r²SCAN predicts that the (010) surface plane of tantalum niobium carbide (TaNb2C3) (space group Immm) (6.7 Å slab) (remark: doubtful: the k-mesh, or the interpolation on it, may be too coarse) has a DOS near E_F (about ±0.2 eV) of 0.372 states/eV per atom. LDA predicts that an isolated sheet of SnTiS2Se2 (space group P2/m) (1-layer) has a DOS near E_F (about ±0.2 eV) of 0.177 states/eV per atom. r²SCAN gives the (110) surface of L10 NiCu (space group P4/mmm) (14.0 Å film) a DOS near E_F (about ±0.2 eV) of 1.290 states/eV per atom. PBEsol gives the (110) surface plane of W-Cr compound W2Cr5 (space group C2/m) (8.0 Å slab) (remark: doubtful) a DOS near E_F (about ±0.2 eV) of 1.081 states/eV per atom. LDA (VWN) predicts that the (111) surface plane of Ti-Ag compound TiAg3 (space group Pm-3m) (4.7 Å slab) has a DOS near E_F (about ±0.2 eV) of 1.292 states/eV per atom, a spin polarisation near the Fermi level of 55.32 % and a largest atomic spin magnetic moment of 0.891 Bohr magnetons. LDA gives the (110) surface plane of zirconium titanium nitride (ZrTi4N5) (space group I4/mmm) (4.3 Å slab) a DOS near E_F (about ±0.2 eV) of 0.533 states/eV per atom. r²SCAN predicts that the (001) surface plane of Ni-Sn compound Ni3Sn4 (space group C2/m) (5.0 Å slab) has a DOS near E_F (about ±0.2 eV) of 0.657 states/eV per atom. PBE gives the (100) surface plane of Co-Cu compound CoCu2 (space group I4/mmm) (4.9 Å slab) a DOS near E_F (about ±0.2 eV) of 0.768 states/eV per atom, a spin polarisation near the Fermi level of -53.86 % and a largest atomic spin magnetic moment of 1.828 Bohr magnetons. PBEsol gives the (100) surface of Ni2GaSb (space group Pmn21) (5.5 Å film) a DOS near E_F (about ±0.2 eV) of 0.648 states/eV per atom. RPBE gives the (001) surface of Ta2NbC3 (space group Immm) (4.8 Å film) a DOS near E_F (about ±0.2 eV) of 0.630 states/eV per atom. PBE predicts that the (100) surface of In4GaAs2Bi3 (space group I-4m2) (6.9 Å film) (remark: doubtful) has a DOS near E_F (about ±0.2 eV) of 0.147 states/eV per atom. PBEsol predicts that the (100) surface of Cu2MnSn (space group Ama2) (6.4 Å film) (remark: not the ground state) has a DOS near E_F (about ±0.2 eV) of 0.791 states/eV per atom, a spin polarisation near the Fermi level of -28.32 % and a largest atomic spin magnetic moment of 3.526 Bohr magnetons.